Simulation summary

At the rev-vdW-DF2 level, the band of the skeletal bend at CH bonded to two C and Hf (mixed with the bend of CH bonded to two C and Hf; skeletal bend at Hf bonded to five C, N and two O; the higher in wavenumber of 2 such; 2 modes per cell) at the reacting site before the step O-Hf(C5H5)(NMe2)(OH)* + H2O → O-Hf(C5H5)(OH)2* + HNMe2 (earlier: HfCp(NMe2)3 binds at O-H and loses NMe2 as HNMe2, then H2O replaces the grafted group's NMe2 with OH, releasing HNMe2) on (101) surface of α-cristobalite SiO2 with 4.9 Q³ silanols/nm² (cell area 1.6 nm²) (remark: such values missed their lab check in r2SCAN+rVV10) shows a harmonic wavenumber (intensity-weighted mean) of 835 cm-1.
At the RPBE at r2SCAN's lattice level, germanium substituting for zirconium complexed with carbon substituting for oxygen (Ge_Zr–C_O) in monoclinic ZrO2 (charge +4, at a 3-fold site of O, C1 symmetry, local vibrational mode: the 2nd highest of 3, mainly a stretch of O-C) (remark: its lab check passed, but had no case like this) shows a harmonic wavenumber of 1377 cm-1.
At the r2SCAN+rVV10 level, the band of the antisymmetric C-H stretch of CH2 bonded to O and Ru (one mode per cell) at the reacting site after the step OMe* → H2C=O* + H* (earlier: OMe is adsorbed alone) on bare ruthenium (0001) substrate (cell area 1.0 nm²) (remark: such values missed their lab check in r2SCAN+rVV10; the product may have lower forms) shows a harmonic wavenumber of 3041 cm-1, an anharmonic wavenumber (Morse estimate) of 2902 cm-1 and a harmonic wavenumber with D in place of H of 2261 cm-1.
According to r2SCAN+rVV10, the band of the O-H stretch of hydrogen-bonded OH bonded to Ga and In (one mode per cell) at the reacting site after the step O-H* + O-MoO2Cl* → (O)2MoO2* + HCl (earlier: MoO2Cl2 binds at O-H and loses Cl as HCl) on amorphous InGaZnO4 surface carrying 6.9 × 10¹⁴ OH/cm² (cell area 1.2 nm²) (remark: such values missed their lab check in r2SCAN+rVV10; one small patch, and a learned potential made the glass; the product may have lower forms) has a harmonic wavenumber of 3470 cm-1 and a harmonic wavenumber with D in place of H of 2527 cm-1.
At the r2SCAN+rVV10 level, a loss peak (mostly the O-H stretch of OH bonded to two Hf) in the infrared difference spectrum (after less before, reacting groups only, field normal to the surface, 20 cm-1 line width) of the step O-H* + RuCp2 → O-Ru(C5H5)* + CpH on hydroxylated m-HfO2(-111) (2.3 terminal OH and 2.3 μ-OH per nm²) (cell area 1.3 nm²) (remark: such values missed their lab check in r2SCAN+rVV10; the product may have lower forms) shows a harmonic wavenumber of 3759 cm-1.
At the r²SCAN level, oxygen substituting for arsenic complexed with antisite gallium on the arsenic sublattice (O_As–Ga_As) in zinc-blende GaAs (charge +1, C1 symmetry, local vibrational mode: the highest of 2) (remark: the ground state's spin is unsure; a nearby empty level may soften the modes too much; the cell may be too small) shows a harmonic wavenumber of 444 cm-1, a harmonic wavenumber (64-site cell, one k-point) of 455 cm-1 and a harmonic wavenumber (¹⁸O in place of ¹⁶O at the defect's O) of 420 cm-1.
At the r2SCAN+rVV10 level, the band of the umbrella of CH3 bonded to O (3 modes per cell) at the reacting site after the step Si-H* + Hf(OMe)4 → Si-Hf(OMe)3* + MeOH on H/Si(100)-(2×1) at 1 ML coverage (one H on each dimerized Si) (cell area 1.2 nm²) (remark: the product may have lower forms) shows a harmonic wavenumber (intensity-weighted mean) of 1471 cm-1 and a harmonic wavenumber with D in place of H of 1104 cm-1.
According to PBEsol at r2SCAN's lattice, N on O's site next to Si on Hf's site in HfZrO4 (Pc) (polar orthorhombic phase, Hf and Zr in alternate (001) planes, charge -1, at a 4-fold site of O, C1 symmetry, local vibrational mode: the 3rd highest of 3) (remark: its lab check passed, but had no case like this) has a harmonic wavenumber of 824 cm-1.
At the HSE06 at r2SCAN's lattice level, phosphorus substituting for silicon complexed with phosphorus substituting for carbon (P_Si–P_C) in 4H-SiC (4H polytype, charge 0, Cs symmetry, local vibrational mode: the 2nd highest of 3, mostly of atoms other than the defect's P, in a phonon gap) (remark: its lab check passed, but had no case like this) shows a harmonic wavenumber of 722 cm-1.
At the r2SCAN+rVV10 level, the band of the antisymmetric C-H stretch of CH3 bonded to N (the highest in wavenumber of 3 such; 5 modes per cell) at the reacting site after the step N-H* + Hf(NMe2)4 → N-Hf(NMe2)3* + HNMe2 on β-Si3N4(10-10) covered with NH2 (4.5 nm⁻²) and NH (4.5 nm⁻²) (cell area 1.3 nm²) (remark: such values missed their lab check in r2SCAN+rVV10; the product may have lower forms) shows a harmonic wavenumber (intensity-weighted mean) of 3049 cm-1, an anharmonic wavenumber (Morse estimate) of 2915 cm-1 and a harmonic wavenumber with D in place of H of 2254 cm-1.
At the rev-vdW-DF2 level, the band of the rock of CH3 bonded to Si (the highest in wavenumber of 3 such; 3 modes per cell) at the reacting site after the step O-H* + SiMe3(NMe2) → O-SiMe3* + HNMe2 on Si0.5Ge0.5(100) dimer row with OH on Si and H on Ge in every dimer, alternating side to side (cell area 1.2 nm²) (remark: one random arrangement of the alloy; the product may have lower forms) shows a harmonic wavenumber (intensity-weighted mean) of 845 cm-1.
According to GGA-PBEsol, the band of the symmetric Mo-C stretch of C bonded to three Mo, O and W (mixed with the symmetric Mo-O stretch of O bonded to C and three Mo; the lower in wavenumber of 2 such; one mode per cell) at the reacting site after the step W(CO)6 → W(CO)5* + CO* on bare molybdenum (110) substrate (cell area 1.1 nm²) (remark: such values missed their lab check in r2SCAN+rVV10; the product may have lower forms) has a harmonic wavenumber of 304 cm-1.
At the r²SCAN level, Al on Ga's site next to Si on Ga's site in wurtzite GaN (P63mc) (charge +1, Cs symmetry, local vibrational mode: the 3rd highest of 9 found about its light atoms, mainly a stretch of N-Si) (remark: further local modes may be missing; may lie within the host's longitudinal optical band) shows a harmonic wavenumber of 774 cm-1, a harmonic wavenumber (³⁰Si in place of ²⁸Si at the defect's Si) of 768 cm-1 and a harmonic wavenumber (¹⁵N in place of ¹⁴N at an N 1.78 Å from the defect's Si) of 764 cm-1.
At the HSE level, Sb on Ge's site next to interstitial O in diamond-cubic Ge (Fd-3m) (at the measured lattice, charge +1, C1 symmetry, local vibrational mode: the 2nd highest of 2) shows a harmonic wavenumber (64-site cell, one k-point) of 436 cm-1.
According to r²SCAN, phosphorus substituting for tellurium complexed with chlorine substituting for tellurium (P_Te–Cl_Te) in zinc-blende ZnTe (charge 0, Cs symmetry, local vibrational mode: the 9th highest of 9, mostly of atoms other than the defect's P and Cl, in a phonon gap) (remark: its lab check passed, but had no case like this) has a harmonic wavenumber of 145 cm-1.
At the HSE06 at r2SCAN's lattice level, phosphorus substituting for silicon complexed with boron substituting for silicon (P_Si–B_Si) in Si2N2O (Cmc21) (charge 0, C1 symmetry, local vibrational mode: the highest of 2, mainly a stretch of O-P) (remark: its lab check passed, but had no case like this; may lie within the host's longitudinal optical band) shows a harmonic wavenumber of 1261 cm-1.
According to HSE06 at r2SCAN's lattice, nitrogen substituting for oxygen (N_O) in A-type La2O3 (charge +4, at a 4-fold site of O, C1 but nearly Cs symmetry, local vibrational mode: the 3rd highest of 3, mostly of atoms other than the defect's N) (remark: its lab check passed, but had no case like this) has a harmonic wavenumber of 676 cm-1.
At the PBEsol at r2SCAN's lattice level, a hydrogen interstitial defect complexed with magnesium substituting for titanium (H_i–Mg_Ti) in tetragonal SrTiO3 (charge -1, Cs symmetry, local vibrational mode: the highest of 3, mainly a stretch of O-H) (remark: the perfect host has unstable modes in r2SCAN; rough, as the stretch pulls hard on its neighbours) shows a harmonic wavenumber of 3249 cm-1.
At the GGA-PBEsol level, oxygen substituting for sulfur complexed with fluorine substituting for sulfur (O_S–F_S) in 2H-MoS2 (2H polytype, at the measured lattice, charge 0, Cs symmetry, local vibrational mode: the 3rd highest of 4) shows a harmonic wavenumber of 499 cm-1.
According to rev-vdW-DF2, the band of the in-plane vibration of H bonded to three Rh (the lower in wavenumber of 2 such; one mode per cell) at the reacting site before the step F* + H* → HF (earlier: HF dissociates at a bond to H) on bare rhodium (111) substrate (cell area 1.0 nm²) (remark: such values missed their lab check in r2SCAN+rVV10) has a harmonic wavenumber of 719 cm-1.
According to HSE06 at r2SCAN's lattice, a vacancy on the selenium sublattice complexed with nitrogen substituting for selenium (V_Se–N_Se) in zinc-blende ZnSe (charge -1, Cs symmetry, local vibrational mode: the 3rd highest of 4, mainly a stretch of Zn-N) (remark: the structure may be metastable in r2SCAN) has a harmonic wavenumber (64-site cell, one k-point) of 518 cm-1.
At the PBEsol at r2SCAN's lattice level, a vacancy of Sb next to interstitial H in zinc-blende GaSb (F-43m) (charge 0, Cs symmetry, local vibrational mode: the highest of 3, mainly a stretch of Ga-H) shows a harmonic wavenumber (64-site cell, one k-point) of 1694 cm-1.
At the r²SCAN level, a carbon self-interstitial complexed with a carbon self-interstitial (C_i–C_i) in cubic diamond (C) (charge 0, C1 symmetry, local vibrational mode: the highest of 5 found about its light atoms) (remark: the defect has a further local mode, which wasn't calculated) shows a harmonic wavenumber of 1989 cm-1, a harmonic wavenumber (¹³C in place of ¹²C at both of the defect's C) of 1955 cm-1 and a harmonic wavenumber (¹³C in place of ¹²C at a C 1.28 Å from the defect's C) of 1961 cm-1.
According to RPBE at r2SCAN's lattice, a vacancy on the nitrogen sublattice complexed with boron substituting for aluminum (V_N–B_Al) in wurtzite AlN (charge +1, Cs symmetry, local vibrational mode: the 2nd highest of 2) (remark: may lie within the host's longitudinal optical band) has a harmonic wavenumber of 959 cm-1.